DFT results

| Crystal | Symmetry | Case | Theory | Result | experimental value |
|---|---|---|---|---|---|
| 10H-CSi | P3m1 | biaxially strained by +1% in the (10$\bar{1}$0) plane, cell otherwise fixed | PBEsol | lowest optical phonon frequency at Γ (imaginary shown as negative) 88.66 cm⁻¹; average high-frequency dielectric constant 7.243; isotropically averaged refractive index n(λ → ∞) 2.691 | unstrained CSi (phase not stated): electronic permittivity 6.7 (table mostly at 300 K); unstrained CSi (α, P63mc): refractive index 2.68 |
| 4H-Ge | - | -1.6% uniaxial deformation along [11$\bar{2}$0] | PET-OMat-S (machine-learned potential) | lowest optical phonon frequency at Γ (imaginary shown as negative) 46.69 cm⁻¹ | - |
| MgPd5 | Cmmm | - | HISS | lowest optical phonon frequency at Γ (imaginary shown as negative) 111.0 cm⁻¹ | - |
| CS2 | Pa-3 | - | HSE06+D3 | lowest optical phonon frequency at Γ (imaginary shown as negative) 31.13 cm⁻¹ | - |
| TiV$_2$Ir intermetallic | P4$_2$/mmc | - | PET-OMat-S (machine-learned potential) | lowest optical phonon frequency at Γ (imaginary shown as negative) 128.9 cm⁻¹ | - |
| Zr$_2$TiCu intermetallic | P4/mmm | biaxially strained by +3% in the (100) plane, cell otherwise fixed | r²SCAN | lowest optical phonon frequency at Γ (imaginary shown as negative) 104.3 cm⁻¹ | - |
| Rb2PdF3Cl | Amm2 | on the lattice of K2PdF3Cl | r2SCAN+D3(BJ)-ATM | lowest optical phonon frequency at Γ (imaginary shown as negative) 84.70 cm⁻¹; average high-frequency dielectric constant 2.706; isotropically averaged refractive index n(λ → ∞) 1.645 | - |
| ordered Ge$_{0.4375}$Si$_{0.5625}$ | P3m1 | - | PBEsol | lowest optical phonon frequency at Γ (imaginary shown as negative) 39.40 cm⁻¹; κ$_l$,avg (300 K) 53.30 W m-1 K-1; c-axis component of the lattice thermal conductivity tensor at room temperature 33.50 W m-1 K-1; isotropic average of the lattice thermal conductivity tensor at room temperature in the absence of isotopic disorder 61.20 W m-1 K-1 | - |